Simulation summary

Formula  Symmetry  Functional  Result
Ag4Au5Sn  P4/mmm  r²SCAN  smallest gold–gold separation d_min 2.83 angstrom; smallest silver–silver separation d_min 2.84 angstrom; shortest Au–Sn bond length 2.96 angstrom
C11H15Cl2NO2  P21  r2SCAN+rVV10 shifted to the HSE06 gap  direct-transition absorption onset at α = 1 × 10⁴ cm⁻¹ 5.18 eV; computed onset energy in excess of the band gap E_g 0.00 eV; direct-transition absorption onset at α = 10 × 10⁴ cm⁻¹ 5.34 eV; absorption coefficient at 589 nm from direct transitions 0.00 per μm; ideal PCE at 0.5 μm absorber thickness (direct transitions only) 0.0 %